the 180° domain wall on (010) in polar orthorhombic (Pca21) Hf0.5Zr0.5O2 (with the tetragonal pattern reversed and the polar layers shifted by half a cell, cations ordered in planes that alternate along c, at -2% biaxial strain across the polar axis) was studied in r2SCAN+rVV10 (remark: not checked against measurements), where its wall energy equals 348.9 mJ/m², its barrier for the whole wall to move one step (with oxygen staying in its cation tetrahedron) equals 295.4 mJ/m², its field that removes the barrier for the whole wall to move at 0 K (with oxygen staying in its cation tetrahedron) equals 24 MV/cm, its change in polarization across the wall (with oxygen staying in its cation tetrahedron) equals 120.7 μC/cm² and its expansion across the wall equals 6 pm.
Within PBEsol on HSE06 geometries, an O vacancy with added H (charge +3; 0.2 Å into the amorphous InGaZnO4 from the interface; nearest its centre are H at 0.0 Å, O at 1.0 Å and O at 1.7 Å) in a stack of amorphous InGaZnO4 with an amorphous HfO2 overlayer (remark: atoms' shifts narrowly missed their lab check; one small model of the interface; includes a wider rearrangement of the stack; atoms move off their sites; the passivant doesn't stay bonded at the defect) is found to have an initial-state O 1s binding-energy shift caused by the defect (one atom 1.0 Å from the defect's centre) of 0.28 eV, an initial-state O 1s binding-energy shift caused by the defect (one atom 1.7 Å from the defect's centre) of -0.38 eV, an initial-state Zn 2p binding-energy shift caused by the defect (one atom 2.3 Å from the defect's centre) of 0.23 eV, an initial-state Hf 4f binding-energy shift caused by the defect (one atom 2.5 Å from the defect's centre) of 0.15 eV, an initial-state O 1s binding-energy shift caused by the defect (one atom 2.5 Å from the defect's centre, the 3rd highest in value of 3 sorts there) of -0.14 eV and an initial-state O 1s binding-energy shift caused by the defect (one atom 2.5 Å from the defect's centre, the 2nd highest in value of 3 sorts there) of 0.12 eV.
Within HSE06 hybrid DFT, monolayer phosphorene (free-standing) containing Se_P (remark: not checked against measurements) is found to have a formation energy when neutral (from solid Se and black P) of 1.06 eV and a formation energy when neutral (with P from the monolayer itself and the rest from the elements) of 1.07 eV.
Ca and Ta co-doped wurtzite GaN (33.3% and 16.7% of cation sites, respectively) (σ = 0, Ga24Ca16Ta8N48 SQS (one configuration), lowest path found for P reversal of 48 f.u., no constraint on the path) was studied in HSE06 on r2SCAN+rVV10 geometries, where its calculated band gap (at the transition state) equals 2.2 eV.
Within a collision-limit estimate on ωB97M(2)//PBE0-D3(BJ), the gas-phase reaction Sn(allyl)Cl3 → SnCl3 + allyl (remark: not checked against measurements) is found to have a log10 of an upper bound on the high-pressure rate constant in s⁻¹ (200 °C) of -6.5, a log10 of an upper bound on the high-pressure rate constant in s⁻¹ (300 °C) of -2.1 and a log10 of an upper bound on the high-pressure rate constant in s⁻¹ (400 °C) of 1.0.
Within rev-vdW-DF2, the N2H4* → 2 NH2* step on Ir(111) bearing an adlayer of 7.8 NH/nm² (periodic surface cell of 1.03 square nanometres) (remark: not checked against measurements; the layer rearranges into a higher form than its reference, and a lower one may exist) is found to have a reaction energy (each species adsorbed separately) of -0.76 eV.
Within r2SCAN with HSE06 band edges, a cobalt atom occupying an aluminum lattice site (CoAl) in corundum (Al2O3) (remark: less sure for a partly filled d or f shell; the carriers may be the host's own; a charge may not be stable; the host's gap may be too narrow; this method missed its lab check) is found to have a transition level above valence band (+2/+1) of 0.46 eV and a transition level below conduction band (+2/+1) of 7.65 eV.
Within r2SCAN ΔSCF on HSE06 geometries, an O atom (bonded to 2 Si at 1.59 to 1.61 Å with an angle of 134°; 4.1 Å from the defect's centre; 0.7 Å into the amorphous SiO2 from the interface) at an O vacancy (charge 0; 2.7 Å into the amorphous SiO2 from the interface) in a stack of SiO2 on Si3N4 (remark: atoms' shifts narrowly missed their lab check; one small model of the interface) is found to have a core-level O 1s binding-energy shift (relative to the same atom without the defect) of -0.01 eV.
Within r2SCAN+rVV10, monolayer GeSe (SnS type) (subjected to +4% biaxial strain, after structural optimization of a polar input geometry) (remark: not checked against measurements) is found to have a lattice constant along the armchair axis of 4.800 Å, a lattice constant along the zigzag axis of 3.923 Å, a thickness between its outer atomic planes of 2.58 Å, a polar displacement of the metals along the armchair axis of 0.696 Å, an in-plane 2D polarization of 472 pC/m and an effective charge of a metal atom over its polar displacement of 4.0 e.
Within r2SCAN meta-GGA, vacancy-assisted cobalt migration in ZrN (zirconium nitride) (#225) (substitutional on the N site, paired with V_N) (remark: not checked against measurements; activation energies built on it missed their lab check) is found to have a migration barrier (in all three dimensions) of 2.99 eV and a top of the highest hop in which the guest moves (above the lowest guest-vacancy pair) of 2.50 eV.
Within r2SCAN meta-GGA, the 13 O atoms (those within 4 Å of the defect) at an O vacancy (charge +2; the missing O was bonded to 1 In and 2 Ga; nearest metals Ga at 1.7 Å, Ga at 2.1 Å, In at 2.8 Å, Zn at 3.0 Å and Ga at 3.4 Å) in a-In–Ga–Zn–O with cation ratio In:Ga:Zn = 1:4:1 (remark: not checked against measurements; a learned potential made the glass; without the cell's charged background, about 0.2 eV higher per unit of positive charge) is found to have a mean initial-state O 1s binding-energy shift (relative to the same atoms without the defect) of -0.02 eV.
The complex formed by a single vacancy and a hydrogen interstitial (V(C)–H(i)) in C (#227) (C3v-symmetric defect, net charge -1) was studied in RPBE at r2SCAN's lattice, where its bond length H-C (at the defect) equals 1.079 Å.
Within B2GP-PLYP-D3(BJ)//ωB97X-D3(BJ), the gas-phase dissociation NiH(dmap) → Ni(dmap) + H (dmap: 1-dimethylamino-2-propoxo) (remark: not checked against measurements; spin-contaminated; an electronic state is unsure) is found to have a bond dissociation energy at 0 K of 3.38 eV.
gaseous As(NMe2)2 (name: bis(dimethylamido)arsenic) was studied in binary-encounter-Bethe (BEB) theory on Hartree-Fock orbitals with an ωB97M-V threshold (remark: not checked against measurements), where its peak total electron-impact ionization cross section equals 19.3 Å² and its electron energy at the peak of the ionization cross section equals 72 eV.
OH⁻-induced splitting of SiF3-GeH3 (SiGe model cluster) at its Si–Ge bond under aqueous conditions (3 additional explicit water molecules, 1 M etchant, associative mechanism) was studied in ωB97M-V/C-PCM//B3LYP-D4 (remark: this method missed its lab check), where its Gibbs energy of the reactant complex relative to the separated reactants (25 °C) equals 40.9 kJ/mol, its Gibbs energy of the first intermediate relative to the separated reactants (adduct, 25 °C) equals 12.2 kJ/mol, its Gibbs energy of the second intermediate relative to the separated reactants (adduct, 25 °C) equals -76.5 kJ/mol, its Gibbs energy of the third transition state relative to the separated reactants (Si-Ge breaks, 25 °C) equals -30.9 kJ/mol, its Gibbs energy of the third intermediate relative to the separated reactants (with the bond broken and a new group on the center, 25 °C) equals -49.9 kJ/mol and its Gibbs energy of the fourth intermediate relative to the separated reactants (with the bond broken and a new group on the center, 25 °C) equals -53.7 kJ/mol.
Within r2SCAN meta-GGA, Cl at the (11-21)[1-100] symmetric tilt grain boundary of hcp Ru (one segregated atom for every 0.84 nm² of boundary) (remark: not checked against measurements; the host has moments that may be an artifact) is found to have a free-surface segregation energy from a substitutional site in bulk Ru (negative if bound) (solute at its most stable site on either fracture surface) of -6.68 eV.
Within r2SCAN meta-GGA, the Ni adatom on Ni/Si-terminated fluorite NiSi2(110) (ideal, unreconstructed surface) (remark: not checked against measurements; a lower path may exist; this ideal face wouldn't be stable in equilibrium) is found to have a Vineyard attempt frequency (across [-110]) of 5.7 THz and a magnitude of the saddle's imaginary frequency (across [-110]) of 2.4 THz.
An O atom (bonded to 3 In and 1 Zn; 2.43 Å from the defect) at an O vacancy (charge +2; the missing O was bonded to 3 In and 1 Zn; nearest metals In at 2.2 Å, In at 2.6 Å, Zn at 2.7 Å, In at 2.7 Å and In at 3.3 Å) in a-In–Ga–Zn–O with cation ratio In:Ga:Zn = 2:1:1 was studied in r2SCAN meta-GGA (remark: not checked against measurements; a learned potential made the glass; includes a lasting rearrangement of the glass; without the cell's charged background, about 0.2 eV higher per unit of positive charge; with the core hole its sign may differ), where its initial-state O 1s binding-energy shift (relative to its element's mean in the defect-free film) equals 0.44 eV and its initial-state O 1s binding-energy shift (relative to the same atom without the defect) equals 0.86 eV.
The reaction O-Hf(NEtMe)3* + NH2 → O-Hf(NEtMe)2(NMeCHMe)* + NH3 (hydrogen abstraction by a radical; following O-H* + Hf(NEtMe)4 → O-Hf(NEtMe)3* + HNEtMe; the grafted Hf is bonded to one O and one OH of the surface) on α-cristobalite SiO2(101) with single silanols (one OH per surface Si) at 4.9 per nm² (1.63 nm² simulation cell) was studied in RPBE//r2SCAN+rVV10 (remark: not checked against measurements; no saddle was found), where its overall barrier (largest rise from any state to a later one, desorption included) equals 0.00 eV.
Within r2SCAN meta-GGA, a Ga atom (bonded to 4 O; 3.44 Å from the defect) at interstitial H (charge +1; as a hydroxyl; nearest metals In at 2.7 Å, In at 2.7 Å, Ga at 2.8 Å, In at 2.8 Å and In at 2.9 Å) in amorphous indium gallium oxide with an atomic In:Ga ratio of 1:1 (remark: not checked against measurements; a learned potential made the glass; includes a lasting rearrangement of the glass; without the cell's charged background, about 0.2 eV higher per unit of positive charge; with the core hole its sign may differ) is found to have an initial-state Ga 1s binding-energy shift (relative to its element's mean in the defect-free film) of 0.05 eV and an initial-state Ga 1s binding-energy shift (relative to the same atom without the defect) of -0.02 eV.
a free-standing (010) film of 4 cation layers cut from monoclinic (P21/c) ZrO2 (bare) was studied in r2SCAN+rVV10 (remark: not checked against measurements; the film left that phase as it relaxed, and what it became depends on the search), where its excess energy per surface area (mean of both faces, relative to the crystal) equals 1.397 J/m², its energy relative to the bulk monoclinic (P21/c) phase equals 584.3 meV per cation and its magnitude of the difference between its faces' vacuum levels equals 0.00 eV.
the gas-phase dissociative ionization e⁻ + BH2(OEt) → BH2⁺ + OEt + 2 e⁻ was studied in r2SCAN-D4//ωB97X-D3(BJ) (remark: not checked against measurements; a structure keeps a stray imaginary mode), where its thermochemical threshold energy at 0 K equals 14.20 eV.
Within LAK + Boltzmann transport with a constant mean free path, intermetallic LaNiIn (#189) (r2SCAN-optimized geometry) (remark: not checked against measurements) is found to have a transverse orbital magnetoresistance Δρ/ρ (averaged over three axes, with field times mean free path at 100 T nm) of 2.5 %, a transverse orbital magnetoresistance Δρ/ρ (averaged over three axes, with field times mean free path at 1000 T nm) of 64 %, a longitudinal orbital magnetoresistance Δρ/ρ (averaged over three axes, with field times mean free path at 100 T nm) of 1.3 % and a longitudinal orbital magnetoresistance Δρ/ρ (averaged over three axes, with field times mean free path at 1000 T nm) of 25 %.
Within ωB97M-V/SMD//B3LYP-D4 with no outer waters, [Ga(OH)3(H2O)2] dissolved in water (singlet trigonal-bipyramidal complex) is found to have a HOMO energy of -10.585 eV, a LUMO energy (may be a diffuse state) of 0.438 eV, a continuum solvation energy of -165.1 kJ/mol and a dipole moment of 2.86 D.